First-principles data

Cd4ZnS4Se [Cm] was studied in r²SCAN, where its lattice constant a equals 7.140 Å, its lattice constant b equals 4.123 Å and its lattice constant c equals 17.04 Å.